compound, space group, case, theory, remark, result
C replacing O near the interface of an amorphous Al2O3 layer on amorphous InGaZnO4, -, 6.9 Å into the amorphous InGaZnO4 from interface 1, HISS, one site in one model; a metastable level in HSE06; includes a wider rearrangement of the stack; an unsure charge correction; the same calculation in HSE06 missed its lab check, +5/+4 trap level above the valence band edge of amorphous InGaZnO4 2.15 eV
amorphous In-Ga-Zn oxide (In:Ga:Zn = 10:1:1), -, "O atom (bonded to 3 In and 1 Zn; 2.78 Å from the defect) at an O vacancy (charge +2; the missing O was bonded to 2 In and 1 Zn; nearest metals Zn at 1.7 Å, In at 2.5 Å, In at 2.6 Å, In at 3.4 Å and In at 3.5 Å)", r2SCAN, such values missed their lab check; a learned potential made the glass, C_Q(¹⁷O) -2.97 MHz; asymmetry parameter of the nuclear quadrupole interaction 0.19
dimerized Si0.5Ge0.5(100)-(2×1) with all dimer atoms singly capped by hydrogen, -, "etch step (*Ge)(*Si)(*SiH)GeH + H2O2(g) → (*Ge)(*SiH)GeH(OH) + *Si(OH) (H2O2 breaking the Ge-Si back bond), at the Ge that starts bonded to H at 1.54, Si at 2.40, Si at 2.46 and Ge at 2.44 Å, whose 2.40 Å bond breaks, 1.22 nm² cell", r2SCAN+rVV10, one random arrangement of the alloy, "Δμ⊥ per cell (outward positive, post-step minus pre-step surface, any gas product gone) 0.17 e Å"
2H-molybdenum disulfide, -, "Ta-N pair (TaMo–NS), 2H polytype, at the measured lattice, charge 0, atom: Mo with 1 N at 2.00 Å and 5 S at 2.40 to 2.43 Å, 2.0 Å from the defect", PBEsol ΔSCF on r2SCAN geometries, "such values missed their lab check, which had only other elements", Mo 3d binding energy shift with respect to the pristine bulk -0.12 eV
Al substituting for Co at the coincidence interface of Si-terminated CoSi2(111) with bcc Ta(110), -, "one solute atom per 1.22 nm², matched at 5:8 surface cells, rotated by 24.7°, Ta strained by 0.5% and -1.5%", r2SCAN, "this method missed its lab check; an idealized interface, with no sites tried inside the Ta; the conductor would break within itself first", "Rice-Wang embrittlement energy per solute atom, signed negative for embrittlers and positive for cohesion enhancers, solute ending up on the CoSi2 fracture surface -1.09 eV; solute effect on work of separation, ΔW_sep per unit area, solute on the CoSi2 cleavage surface -0.14 J/m²"
wurtzite GaN with Zn on 25% of the cation sites and Sn on 25% of the cation sites, -, "stress-free, one quasi-random Ga24Zn12Sn12N48 cell", r2SCAN+rVV10, "not checked against measurements; the gap is narrow, which makes responses unsure", √(C33^D/ρ) 7.18 km/s
Si(100)-(2×1) with Br-saturated dimers (1 Br on each dimer Si), -, "recoil ejection of SiBr from the surface, kick along the outward normal to the group SiBr as a whole, which has 3 Si-Si bonds to the surface and whose Si lies 2.10 Å below the highest atom, 1.18 nm² cell at 0 K", r2SCAN, -, "mean length of the Si-Si bonds anchoring it to the surface, before the kick 2.37 Å; Si-Br bond distance internal to the group, pre-kick 2.22 Å; sum of Bader charges over the group's atoms prior to recoil -0.06 e"
MoSe2, P63/mmc, "(0001) surface, 2H polytype, 26.2 Å slab, relaxed in the 1×1 cell, cut between atomic planes 3.24 Å apart, with Se outermost on both sides, for the outermost Se atom", r2SCAN+rVV10, -, outward displacement from the ideal bulk position 0.00 Å; lateral displacement relative to the bulk-terminated position 0.00 Å; q_Bader -0.52 e; shortest selenium-molybdenum distance 2.528 Å
additional S atom in a-W2N, -, "in one cell, at the highest saddle of the easiest endless path, with nearby atoms W 2.29, W 2.35, W 2.38, W 2.40, W 2.40, N 2.48, N 2.59 Å away, without zero-point energy", r2SCAN, "not checked against measurements; the glass itself settled at a saddle, which makes this unsure; a cell of the glass isn't fully settled; the settled glass's own saddles weren't calculated, which makes the barrier unsure; for H in metallic glasses such barriers are mostly above the measured ones; a learned potential made the glass", "activation energy of permeability (per atom, from triplet-state S2 gas) 2.62 eV"
Al(N(CH3)2)3F adsorbed on the Al/Ru-terminated RuAl(110) surface, -, -, rev-vdW-DF2, -, adsorbate Al–F bond length 1.70 Å
"iridium thermal ALD on Ir(100), precursor Ir(CH2CHCH2)3, second reactant O2, third reactant H2", -, "doses: 10 Pa for 2 s then 100 Pa for 10 s then 100 Pa for 10 s, with 5 s purges", a mean-field microkinetic model on optB88-vdW//rev-vdW-DF2 (worse than guessing on published processes), "this model missed its lab check; the model has no sink for the precursor's carbon, so any that stays limits growth", onset temperature of the ALD window in a scan from 50 to 400 °C 125 °C
gas-phase dissociative electron attachment e⁻ + AlMe2(hmds) → AlMe2⁻ + hmds, -, hmds: bis(trimethylsilyl)amido, B2GP-PLYP-D3(BJ)//ωB97X-D3(BJ), not checked against measurements, thermochemical reaction threshold ΔE(0 K) 4.15 eV
zircon-type ZrSiO4, -, "Y-La pair (YZr–LaZr), charge 0, spin 1, about C1 symmetry, nucleus: Y with 8 O at 2.20 to 2.62 Å, part of the defect, 6.04 Å from the atom with the most spin", HSE06, the defect's images may have set the spin's place, local spin population from Voronoi analysis -0.004 electrons; site-projected net spin of s character (PAW sphere) -0.002 electrons; atomic d spin population ρd (PAW sphere) -0.005 electrons; atomic f spin population ρf (PAW sphere) 0.002 electrons
"Lu-doped layered hexagonal GaN (33.3% of cation sites, layers held flat)", -, "clamped to the wurtzite phase's (0001) plane at -3% biaxial strain, one quasi-random Ga32Lu16N48 cell", PBEsol, not checked against measurements, a-axis length 3.258 Å; cell length c 5.841 Å
α-alumina, -, "Y-Mg pair (YAl–MgAl), charge 0, spin 1/2, about C1 symmetry, nucleus: Al with 6 O at 1.85 to 1.98 Å, 1.87 Å from the atom with the most spin", PBEsol on HSE06 geometries, -, quadrupole coupling constant CQ(²⁷Al) -2.37 MHz; local spin population from Voronoi analysis -0.004 electrons
NH2 adsorbed on Rh(111) precovered with 9.9 CO per nm², -, 1.01 nm² cell, optB88-vdW//rev-vdW-DF2, the same calculation in rev-vdW-DF2 missed its lab check on clean surfaces, "reaction energy of formation from gaseous NH3 and gaseous H2 -0.18 eV; E_ads − E_ads(clean surface), positive if weaker 0.31 eV"